Calculated properties

1. BiFe₂O₈Sb (space group Immm), +2.4% uniaxial strain along [100]: DFT-LDA density of states N(E) averaged over approximately EF ± 0.4 eV 0.429 states/eV per atom, maximum local spin moment 3.636 μ_B
2. Al₃In₃Mn₂Ru₄ (space group I4/mmm): mBEEF density of states N(E) averaged over approximately EF ± 0.4 eV 0.454 states/eV per atom, spin polarization around the Fermi energy -31.26 %, maximum local spin moment 3.602 μ_B
3. N₆TaTi₂Zr₃ (space group P3̄m1): N12 density of states N(E) averaged over approximately EF ± 0.4 eV 0.390 states/eV per atom
4. AgAuZn₂Zr₂ (space group Amm2): r2SCAN+SOC density of states N(E) averaged over approximately EF ± 0.4 eV 0.560 states/eV per atom